Calculated properties

At the PBE0-D3(BJ)/SMD//B3LYP-D4 level, Ge-S bond oxidation in an aqueous medium with H$_{2}$O$_{2}$ as the oxidizing agent (GeS$_{2}$ represented by a GeH$_{2}$(OH)-SGeH$_{3}$ cluster) (3 further explicit waters, etchant at 1 mol/L, multistep oxidation) (remark: this method missed its lab check; the change with temperature is unreliable; leaves out a competing branch in which the oxidant splits; B3LYP-D4 and ωB97M-V disagree, so the saddle may be misplaced) shows a log10(k$_{Eyring}$/s⁻¹) per bond at 80 °C with 1 mol/L etchant of -8.7.

According to r²SCAN on HSE06 geometries, a Fe substitutional on Hf in HZO (space group Pc) (polar orthorhombic phase, Hf and Zr in alternate (001) planes, charge -1, spin 5/2, about C1 symmetry, nucleus: O with 1 Fe at 1.97 Å, 1 Hf at 2.14 Å and 1 Zr at 2.14 Å, 1.97 Å from the atom with the most spin) has a C$_{Q}$(¹⁷O) of 2.03 MHz and a Voronoi spin population of the atom of 0.164 electrons.

According to B2GP-PLYP-D3(BJ)//ωB97X-D3(BJ), the gas-phase dissociative ionization e⁻ + AlMe3(PH3) → AlMe2(PH3) + CH3⁺ + 2 e⁻ (remark: not checked against measurements) has a thermochemical reaction threshold ΔE(0 K) of 13.26 eV.

At the r²SCAN-D4//PBE0-D3(BJ) level, the gas-phase reaction Ir(MeCp)(chd) → Ir(cyclo[CH2CHCHCHCHCH])(MeCp) + H (chd: 1,3-cyclohexadiene) (remark: not checked against measurements) shows a heat of reaction, ΔH, at 298 K of 351.8 kJ/mol.

At the ωB97M-V/SMD//B3LYP-D4 level, the first intermediate of Si–Sn bond scission in Si(OH)$_{3}$-SnH$_{3}$ (SiGeSn cluster model) by aqueous OH⁻ (3 further explicit waters, etchant at 1 mol/L, associative path; at this point: adduct) shows a Si-Sn WBO (bond to leaving group) of 0.79, a q$_{IAO}$(central Si) of 1.53 e and a q$_{IAO}$(leaving Sn) of 0.29 e.

At the optB88-vdW//rev-vdW-DF2 level, the reaction Ru(CH2CHCHCH2)(PhEt)* → Ru(cyclo[C(CHCH3)CHCHCHCHCH])(CH2CHCHCH2)* + H* on Ru(0001) (PhEt: ethylbenzene) (remark: this method puts whole depositions too far uphill) shows a reaction energy for separately adsorbed reactants and products of -1.06 eV.

According to LAK on r²SCAN geometries, a Ga atom (bonded to 4 O at 1.80 to 1.89 Å) in reduced-density amorphous InGaZnO$_{4}$ (ρ = 4.75 g cm⁻³) (defect-free, quenched sample 3) (remark: such values missed their lab check; a learned potential made the glass) has a ⁷¹Ga quadrupolar coupling constant C_Q of 24.2 MHz.

According to CCSD(T)//PBE0-D3(BJ), the gas-phase reaction MoO2(acac)2 → MoO2(acac) + acac (acac: acetylacetonate) (remark: not checked against measurements) has a heat of reaction, ΔH, at 298 K of 319.5 kJ/mol.

At the HISS level, an O vacancy in amorphous Ga-Zn oxide (Ga:Zn = 2:1) (32 sampled sites that can trap electrons, Fermi level at the conduction band minimum) (remark: a learned potential made the glass; not checked against measurements) shows a fraction of sites where charge state 0 has the lowest formation energy of 100 %.

At the PBE0-D3(BJ)//ωB97X-D3(BJ) level, the dissociation of an isolated TaCl$_{3}$I molecule into TaCl$_{3}$ and I⁻ upon capture of a free electron (remark: not checked against measurements; a ground state's spin is unsure) shows a thermochemical reaction threshold ΔE(0 K) of 0.06 eV.

According to r²SCAN, substitutional Ca on the Pt site at the (111) intrinsic stacking fault in platinum (space group Fm$\bar{3}$m) has a Bader charge of Ca at the site nearest the fault plane of 1.31 e, a nearest-neighbour distance of Ca at the site closest to the fault plane of 2.824 Å, a Q$_{Bader}$(Ca), far from the fault of 1.29 e, a Ca nearest-neighbour distance far from the fault plane of 2.807 Å and a relaxation volume at a bulk-like site far from the fault plane of 5.3 Å^3.

At the HSE06 on r²SCAN geometries level, interstitial H (charge 0; as H on metal; nearest metals Zn at 1.8 Å, Zn at 1.8 Å, Ga at 2.9 Å, Ga at 2.9 Å and Zn at 3.2 Å) in amorphous mixed oxide of indium, gallium and zinc in the atomic proportions 1:3:6 (remark: not checked against measurements; a learned potential made the glass; the structure isn't a minimum in HSE06; this form is never the stable one in HSE06) shows a second-moment width √M$_{2}$ of the full In, Ga and H ESR hyperfine envelope of 16.0 mT, an rms width of the whole ESR spectrum from In, Ga and H hyperfine coupling with the dominant nucleus omitted of 1.6 mT and a normalized participation ratio of the spin density (~150-atom cell) of 0.034.

According to HSE06 on r²SCAN geometries, tin replacing silicon at the Frank partial dislocation bordering an inserted extra plane in silicon (space group Fd$\bar{3}$m) (Burgers vector 1/3⟨111⟩, line along ⟨110⟩, fault plane (111), core structure: 5/7 ring, with every atom fourfold, one defect per 15.4 Å of line) (remark: the same calculation in r2SCAN missed its lab check) has a defect–dislocation interaction energy, attraction counted as positive, Fermi energy 0.19 eV above the valence band edge of 0.69 eV and a defect–dislocation interaction energy, attraction counted as positive, Fermi energy 0.8 eV above the valence band edge of 0.69 eV.

According to ωB97M-V/SMD//B3LYP-D4 with 12 explicit outer waters and a learned potential's vibrations, the aqueous conversion of [Mo(OH)3(H2O)3]⁺ (octahedral, triplet) to [MoO(OH)(H2O)4]⁺ (octahedral, singlet) (balanced by liquid water) (remark: not checked against measurements; unsure by about 10 kJ/mol) has a standard Gibbs free energy change at 25 °C of 4.0 kJ/mol.

At the rev-vdW-DF2 level, the reaction H2* → 2 H* on Al-terminated γ-TiAl(110) (remark: this method missed its lab check; a lower path, on which other bonds change too, may exist) shows an activation energy from the adsorbed reactant of 0.89 eV and an E$_{a}$,app (from the gas-phase reactant) of 0.84 eV.

At the HSE06-D3(BJ)//r²SCAN+rVV10 level, the reaction O-SiMe2(NMe2)* + O3 → O-SiMe2(NMeCH2-OOOH)* (oxidant's insertion; following O-H* + SiMe2(NMe2)2 → O-SiMe2(NMe2)* + HNMe2; the grafted Si is bonded to one O of the surface) on α-cristobalite SiO$_{2}$(101) terminated by 4.9 non-geminal single silanol groups per nm² (1.63 nm² cell) (remark: not checked against measurements; a lower path may exist; one determinant describes ozone poorly) shows a relative energy of the transition state (zero = separated reactants) of -0.01 eV and a reverse barrier height E$_{b}$,rev of 2.11 eV.

At the rev-vdW-DF2 on r²SCAN+rVV10 geometries level, one N2 molecule on free-standing monolayer 1H-MoS2 with one Mo vacancy (remark: r2SCAN+rVV10 missed its lab check on the few such cases measured) shows a physisorption energy E$_{phys}$ (negative if exothermic) of -0.093 eV.

At the scalar-relativistic r²SCAN level, an isolated system of one neutral beryllium atom and one neutral bismuth atom (lowest electronic state found, spin-unrestricted) shows a net number of unpaired electrons at 0.15 Å of 1, a net number of unpaired electrons at 0.2 Å of 1, a net number of unpaired electrons at 0.25 Å of 1, a net number of unpaired electrons at 0.3 Å of 1, a net number of unpaired electrons at 0.35 Å of 1 and a net number of unpaired electrons at 0.4 Å of 1.

At the r²SCAN+rVV10 level, the band of the rock of CH3 bonded to Si (the 3rd highest in wavenumber of 3 such; 2 modes per cell) at the reacting site after the step N-H* + SiMe3Cl → N-SiMe2Cl* + CH4 on β-Si$_{3}$N$_{4}$(0001) (NH$_{2}$: 6.0 nm⁻², NH: 6.0 nm⁻²) (1.5 nm² cell) (remark: such values missed their lab check in r2SCAN+rVV10; the product may have lower forms) shows a ν̃_harm of the band's lowest-wavenumber component of 691 cm^-1, a harmonic wave number of the uppermost mode in the band of 720 cm^-1, a harmonic IR band position for out-of-plane polarization of 719 cm^-1 and a harmonic vibrational wavenumber for polarisation in the surface plane of 700 cm^-1.

According to r²SCAN+rVV10//rev-vdW-DF2, O adatom on Mo(110) already carrying 1.7 (CH$_{3}$)$_{3}$CN species/nm² (1.75 nm² cell) (remark: the same calculation in rev-vdW-DF2 missed its lab check on clean surfaces; the clean surface's cell may differ in width) has a coverage-induced change in adsorption energy from the clean surface (positive if weaker) of -0.10 eV.

According to LDA on r²SCAN+rVV10 geometries, a freestanding ZrO$_{2}$ membrane with (001) faces and 4 cation layers, derived from the polar oIII polymorph (Pca2_1) (polar axis c, with 2 H2O taken up on each face per 27 Å² cell, faces named by its polarization as cut) (remark: the same calculation in r2SCAN+rVV10 missed its lab check; the film left that phase as it relaxed, and what it became depends on the search; rough, as the bare film leaves this phase) has an adsorption energy per H$_{2}$O relative to the bare film (negative if favorable) of -1.901 eV.

According to r²SCAN + SOC, Y$_{4}$C$_{5}$ (space group Pbam) (r2SCAN structure, axes c < a < b) has an average Fermi velocity of 4.74 ×10⁵ m/s.

According to rev-vdW-DF2, the band of the antisymmetric stretch of H bonded to two Ge (one mode per cell) at the reacting site after the step H* + H* → H2(g) (with both atoms from the first of two neighbouring top atoms that aren't dimerised (GeH-H and GeH-H); each site atom also has an outer H) on H/Ge(001)-(2×1) (2.6 nm² cell) (remark: the product may have lower forms) has a harmonic wavenumber of 1485 cm^-1.

At the r²SCAN-D4//ωB97X-D3(BJ) level, the gas-phase ion-pair formation e⁻ + SnH3Ph → SnH2Ph⁺ + H⁻ + e⁻ (remark: not checked against measurements) shows a thermochemical reaction threshold ΔE(0 K) of 9.18 eV.